Simulation summary

[HSE06] monoclinic Li1 Sb1 Se2 [C2/c]: computed least direct gap = 0.17 eV
[HSE06] rhombohedral AlAsO3 (aluminium arsenite) [R-3]: computed least direct gap = 5.86 eV